DFT results

According to DFT (PBEsol), rhombohedral Sb (space group R-3m) (remark: doubtful: the k-mesh, or the interpolation on it, may be too coarse) has a mean density of states in a window of roughly ±0.4 eV centred on E_F of 0.175 states/eV per atom. According to revTPSS, YAgMg (space group P63/mmc) has a mean density of states in a window of roughly ±0.4 eV centred on E_F of 0.804 states/eV per atom. According to r2SCAN meta-GGA, MnNiSi (space group P6_3/mmc) has a mean density of states in a window of roughly ±0.4 eV centred on E_F of 0.512 states/eV per atom, a near-E_F spin polarization of -15.68 % and a highest spin moment of any atom of 2.861 Bohr magnetons. According to DFT (PBE), MgVAsP (space group P-3m1) (superlattice period 4 + 4) has a mean density of states in a window of roughly ±0.4 eV centred on E_F of 0.431 states/eV per atom, a near-E_F spin polarization of -16.55 % and a highest spin moment of any atom of 0.846 Bohr magnetons. At the optB88-vdW level, HfMoCN (space group P3m1) (superlattice period 3 + 3) shows a mean density of states in a window of roughly ±0.4 eV centred on E_F of 0.589 states/eV per atom. At the LAK level, TaVNb2C2N2 (space group Pm) (superlattice period 1 + 1) shows a mean density of states in a window of roughly ±0.4 eV centred on E_F of 0.557 states/eV per atom. According to DFT (PBEsol), HfZrTi2Si4 (space group P-1) (2 + 2 superlattice) has a mean density of states in a window of roughly ±0.4 eV centred on E_F of 0.353 states/eV per atom. At the DFT-LDA level, Cd2MnNiO4 (space group P3m1) (superlattice period 1 + 1) (remark: not the ground state; doubtful) shows a mean density of states in a window of roughly ±0.4 eV centred on E_F of 0.492 states/eV per atom and a highest spin moment of any atom of 3.514 Bohr magnetons. At the r2SCAN+rVV10 level, η-AuSn4 (space group Ccce) shows a mean density of states in a window of roughly ±0.4 eV centred on E_F of 0.421 states/eV per atom. According to r2SCAN meta-GGA, MoVTeSSe2 (space group P3m1) (superlattice period 1 + 1) has a mean density of states in a window of roughly ±0.4 eV centred on E_F of 0.160 states/eV per atom, a near-E_F spin polarization of -33.34 % and a highest spin moment of any atom of 1.058 Bohr magnetons. At the DFT (PBE) level, NbMoSSeTe2 (space group P3m1) (superlattice period 1 + 1) (remark: doubtful) shows a mean density of states in a window of roughly ±0.4 eV centred on E_F of 0.463 states/eV per atom. At the DFT (PBE) level, NiPtFe2 (space group P4/mmm) (superlattice period 4 + 4) shows a mean density of states in a window of roughly ±0.4 eV centred on E_F of 0.844 states/eV per atom, a near-E_F spin polarization of -51.29 % and a highest spin moment of any atom of 2.857 Bohr magnetons. According to DFT (PBEsol), CoIr (space group P-3m1) (superlattice period 2 + 2) has a mean density of states in a window of roughly ±0.4 eV centred on E_F of 1.105 states/eV per atom, a near-E_F spin polarization of -4.36 %, a highest spin moment of any atom of 1.586 Bohr magnetons, a directionally averaged bare plasma frequency of 6.283 eV, an unscreened plasma energy in the basal plane of 6.591 eV and a c-axis unscreened plasma energy of 5.616 eV. According to DFT (PBE), Pd3CoS2Te2 (space group P3m1) (remark: doubtful: the average over energy may be far from the value at the Fermi level itself, and can even change the other way) has a mean density of states in a window of roughly ±0.4 eV centred on E_F of 0.695 states/eV per atom. At the WC level, orthorhombic palladium monosilicide shows a mean density of states in a window of roughly ±0.4 eV centred on E_F of 0.263 states/eV per atom. According to DFT-LDA, Mn2CoNiSi2 (space group P-6m2) (superlattice period 1 + 1) has a mean density of states in a window of roughly ±0.4 eV centred on E_F of 0.843 states/eV per atom, a near-E_F spin polarization of -21.61 % and a highest spin moment of any atom of 1.797 Bohr magnetons. According to WC, Mg2Pt2TlHgSi2 (space group P3m1) (1 + 1 superlattice) has a mean density of states in a window of roughly ±0.4 eV centred on E_F of 0.331 states/eV per atom. According to DFT (PBE), CrMoNi6 (space group P2_1/m) (superlattice period 2 + 2) (remark: not the ground state) has a mean density of states in a window of roughly ±0.4 eV centred on E_F of 1.103 states/eV per atom, a near-E_F spin polarization of 22.23 % and a highest spin moment of any atom of 1.492 Bohr magnetons. At the DFT (PBE) level, Sc2TaNbRu2Fe2 (space group Pma2) (superlattice period 2 + 2) shows a mean density of states in a window of roughly ±0.4 eV centred on E_F of 0.452 states/eV per atom and a near-E_F spin polarization of 19.59 %. At the DFT-LDA level, CoNi3Al4Si4 (space group Cm) (superlattice period 2 + 2) shows a mean density of states in a window of roughly ±0.4 eV centred on E_F of 0.374 states/eV per atom. At the DFT (PBEsol) level, Lu2PBi (space group R-3m) shows a mean density of states in a window of roughly ±0.4 eV centred on E_F of 0.336 states/eV per atom. At the DFT (PBEsol) level, Bi4O4TeS (space group P4/mmm) (superlattice period 1 + 1) shows a mean density of states in a window of roughly ±0.4 eV centred on E_F of 0.053 states/eV per atom. At the r2SCAN meta-GGA level, La6LuSc (space group Pmm2) (superlattice period 3 + 3) shows a mean density of states in a window of roughly ±0.4 eV centred on E_F of 1.554 states/eV per atom. According to DFT (PBEsol), HfTiCN (space group P3m1) has a mean density of states in a window of roughly ±0.4 eV centred on E_F of 0.373 states/eV per atom.